DFT results

[vdW-DF2] NH2 adsorbed on the clean Si-Co-Si-terminated CoSi2(111) surface, associative (non-dissociative) adsorption at 0.91 nm⁻²: d_min(N_ads-Si_surf) = 1.80 Å
[r²SCAN+rVV10] NH2 adsorbed on amorphous Si3N4 with 4.3 NH2 and 4.3 NH per nm², associative (non-dissociative) adsorption at 0.86 nm⁻² (remark: one small patch, and a learned potential made the glass; the surface is metastable, as it has a lower form; a bond of the surface opens): d_min(N_ads-Si_surf) = 1.74 Å, minimum H-bond length, surface N-H···N (H···acceptor distance) = 2.07 Å, largest-magnitude change in N-H bond length on adsorption (signed) = -0.011 Å